Computed values

According to HSE06+D3(BJ), Ge6 H22 N2 O6 P2 (P2_1/c) (remark: doubtful) has a hole mass (harmonic mean over directions) of 3.472 m_e.
At the MVS level, quartz (silicon(IV) oxide) (P3_221) (+1.5% shear deformation between [0001] and [11-20]) (remark: doubtful) shows a hole mass (harmonic mean over directions) of 3.276 m_e.
According to LDA, Ge2 Ni1 Pd1 Pt2 (P3m1) (at a pressure of 3 GPa) has a volume of 14.3 Å³ per atom.
At the PBEsol level, Co2 Ta1 (Fd-3m) (uniaxial [111] strain of -1.5%) shows a density of states within about 0.2 eV of the Fermi level of 1.399 states/eV per atom, a spin polarisation near the Fermi level of -15.96 %, a largest spin moment on one atom of 0.351 μB, an energy relative to the unstrained cell of 3.578 meV/atom and a uniaxial stress, positive in tension of -6.251 GPa.
According to r2SCAN, Cs1 Na1 O4 P1 Tl1 (I-4) has a mean electron effective mass of 1.97 electron masses.
According to r²SCAN+rVV10, molybdenum(IV) selenide (MoSe2) (R-3m) has a volume of 20.3 Å³ per atom.
According to r²SCAN+D3(BJ), As2 O9 S2 (P2_1/c) (at a pressure of 2 GPa) has a lowest optical phonon at the zone centre (negative if imaginary) of 30.45 cm⁻¹.
At the HSE06 level, Mg1 O7 Si2 Ti1 (C2) shows an onset of strong absorption (10 per μm) of 5.210 eV, a reflectance at 589 nm of 8.656 %, a refractive index at 589 nm of 1.834, an extinction coefficient at 589 nm of 0.000, a refractive index at 193 nm of 1.823 and an extinction coefficient at 193 nm of 0.663.
At the optPBE-vdW level, LaYMnRh2 (Imm2) shows a density of states within about 0.4 eV of the Fermi level of 0.814 states/eV per atom, a spin polarisation near the Fermi level of -27.19 % and a largest spin moment on one atom of 3.534 μB.
According to PET-MAD-S 1.6+D3(BJ) (machine-learned potential), AuIn3P2Te2 (P-4m2) has a volume of 28.8 Å³ per atom.
At the HSE06 level, Ni5 Ti1 (C2/m) shows a formation energy of -0.16 eV per atom.
According to PBEsol+U, Ag1 In1 Mn1 Te3 (Cm) (spin spiral, turn angle 120°) has a net magnetic moment of 0.01 μB per atom.
According to PBEsol, C1 Ge4 La4 N1 Sc4 (Cmmm) (uniaxial [100] strain of +1.6%) has a density of states within about 0.4 eV of the Fermi level of 0.501 states/eV per atom, an energy relative to the unstrained cell of 3.001 meV/atom and a uniaxial stress, positive in tension of 2.846 GPa.
According to HSEsol, a 2D form of Pb2 S1 Se1 (ε_biax = +1.6% in plane) (remark: doubtful) has an ionization potential of 4.88 eV.
According to GFN1-xTB (tight binding), Mo2 S8 Ti1 (C2/m) (remark: without LO-TO splitting) has a highest zone-center phonon frequency of 419 cm⁻¹.
At the PBEsol level, W2RuAg (P4/mmm) shows a theoretical band gap of 0.00 eV.
According to LDA, In1 P1 S3 Se1 (P1) has a hole mass (harmonic mean over directions) of 0.772 m_e.
At the AM05 level, Cu1 In1 Ni2 Sn4 (P-3m1) (remark: doubtful: it includes the strain energy of another functional's geometry) shows a formation energy of -0.16 eV per atom.
According to PBEsol, Hf1 Lu2 O6 Sr1 (R-3) has a formation energy of -3.42 eV per atom.
At the SOGGA level, C2 Hf1 Zr1 (P3m1) shows a volume of 12.4 Å³ per atom.
According to HSE06+D3, C2H6Hg2O6S2 (C2/c) (at a pressure of 6 GPa) has a theoretical smallest direct gap of 4.228 eV.
According to PET-OMat-S (machine-learned potential), Al6 Si5 (R-3c) (uniaxial [0001] strain of +2%) has a volume of 19.6 Å³ per atom.
According to r2SCAN, Mn4 Pt3 (R3) (remark: not the ground state) has a volume of 15.2 Å³ per atom.
At the PBEsol level, calcium thioaluminate (CaAl2S4) (I422) shows a mean electron effective mass of 0.48 electron masses.
According to HSE12s, InNiSb (F-43m) has a volume of 19.7 Å³ per atom.
According to GAM, Ba5AuZn4 (P4/mmm) has a density of states within about 0.2 eV of the Fermi level of 0.958 states/eV per atom.
At the r²SCAN+D3(BJ) level, C6H6Se4 (P2_1) (at a pressure of 2 GPa) shows a mean electron effective mass of 2.25 electron masses.
At the MVS level, Ru2As3N (Pm) shows a density of states within about 0.2 eV of the Fermi level of 0.125 states/eV per atom.
At the r2SCAN level, Co2 Cu1 Sn2 (Pmma) (biaxial ε_∥ = +1.6%, (100) plane) shows a net magnetic moment of 0.35 μB per atom.
According to HSE06, Cu2 Ir1 Mo4 Rh1 (P4/mmm) has a density of states within about 0.2 eV of the Fermi level of 0.735 states/eV per atom.
According to BEEF-vdW, HP1-SiS2 (P21/c) (-1.2% uniaxial strain along [001]) has a hole mass (harmonic mean over directions) of 1.864 m_e, an energy relative to the unstrained cell of 0.618 meV/atom and a uniaxial stress, positive in tension of -0.600 GPa.
At the PET-OMat-S (machine-learned potential) level, C1 Ga1 Ta2 (P6_3/mmc) (at a pressure of 15 GPa) shows a volume of 13.5 Å³ per atom.